Calculations on Li2MnCl4 in Cmmm with r²SCAN yield a vL (polycrystal) of 4.354 km/s, a vt (polycrystal) of 2.524 km/s and a Debye characteristic temperature from elastic data of 308.3 K.
Calculations on MnIrPt2 in P4/mmm with r²SCAN (remark: not the ground state) yield a vL (polycrystal) of 4.780 km/s, a vt (polycrystal) of 2.618 km/s and a Debye characteristic temperature from elastic data of 355.9 K.
Calculations on TiMnCo4Sn2 in P4/mmm (superlattice with a 1 + 1 repeat) with r²SCAN yield a vL (polycrystal) of 5.777 km/s, a vt (polycrystal) of 3.222 km/s and a Debye characteristic temperature from elastic data of 447.9 K.
With PET-OMat-S (machine-learned potential), we obtain for Heusler FeCo2Ge a vL (polycrystal) of 5.388 km/s, a vt (polycrystal) of 2.694 km/s and a Debye characteristic temperature from elastic data of 395.3 K.
Calculations on galena (lead monosulfide) in Fm-3m with GAM yield a vL (polycrystal) of 3.476 km/s, a vt (polycrystal) of 2.012 km/s and a Debye characteristic temperature from elastic data of 217.1 K. Measurements on PbS (Fm-3m) find a longitudinal speed of sound of 3460 m/s (NaCl type), a transverse speed of sound of 1900 m/s (300 K, ultrasonic pulse-echo) and a Debye temperature of 225 K (cubic NaCl, calorimetric, 3-D Debye fit to heat capacity, 50 K to room temperature).
With r²SCAN, we obtain for rock-salt PbSe in Fm-3m a vL (polycrystal) of 3.358 km/s, a vt (polycrystal) of 1.914 km/s and a Debye characteristic temperature from elastic data of 205.0 K. When it is measured, the longitudinal speed of sound is 3220 m/s (NaCl type), the transverse speed of sound is 1.75 km/s (300 K, ultrasonic pulse-echo) and the Debye temperature is 138 K (200 K, calorimetric).
Calculations on CuCo2Sn in P4/mmm with PBEsol yield a vL (polycrystal) of 5.360 km/s, a vt (polycrystal) of 2.788 km/s and a Debye characteristic temperature from elastic data of 398.8 K.
Calculations on YbPdSb in F-43m with SevenNet-l3i5 (machine-learned potential) yield a vL (polycrystal) of 3.194 km/s, a vt (polycrystal) of 1.562 km/s and a Debye characteristic temperature from elastic data of 180.4 K.